First-principles data

According to PET-OMat-S (machine-learned potential), Sc2GeO5 (space group C2/c) (+2% uniaxial strain along [010]) has an E$_{strain}$ of 2.768 meV/atom and a uniaxial stress (tension positive) of 3.399 GPa.
According to PET-OMat-S (machine-learned potential), Co$_2$Cu$_5$Ni$_5$ (space group C2/m) (biaxially strained by +1.5% in the (001) plane) has an E$_{strain}$ of 2.767 meV/atom and an average in-plane normal stress (+ tensile, − compressive) of 2.529 GPa.
At the PET-MAD-S 1.6 (machine-learned potential) level, Sc4In3N7 (space group I4/mmm) (+1% biaxial strain in the (001) plane, other dimensions held) shows an E$_{strain}$ of 3.188 meV/atom and an average in-plane normal stress (+ tensile, − compressive) of 4.171 GPa.
According to PET-OMat-S (machine-learned potential), Li$_{10}$SiP$_2$Se$_{12}$ (space group P4$_2$mc) ([100] axis strained uniaxially by +1%) has an E$_{strain}$ of 0.188 meV/atom and a uniaxial stress (tension positive) of 0.259 GPa.
According to DFT (r2SCAN), In2Al5As4Sb3 (space group R3m) (+1.5% uniaxial strain along [0001]) has an E$_{strain}$ of 2.087 meV/atom and a uniaxial stress (tension positive) of 1.633 GPa.
According to MACE-MPA-0 (machine-learned potential), InAl$_3$P$_4$ (space group Amm2) (biaxially strained by -1% in the (100) plane) has an E$_{strain}$ of 2.414 meV/atom and an average in-plane normal stress (+ tensile, − compressive) of -1.752 GPa.
According to PET-MAD-S 1.6 (machine-learned potential), HgZn$_3$STe$_3$ (space group R3m) (+1.5% (0001) biaxial strain, out-of-plane dimension fixed) has an E$_{strain}$ of 4.087 meV/atom and an average in-plane normal stress (+ tensile, − compressive) of 1.508 GPa.
At the DFT (r2SCAN) level, Sc$_5$AlGaN$_7$ (space group R3m) (biaxially strained by -1.5% in the (0001) plane) shows an E$_{strain}$ of 8.564 meV/atom and an average in-plane normal stress (+ tensile, − compressive) of -8.411 GPa.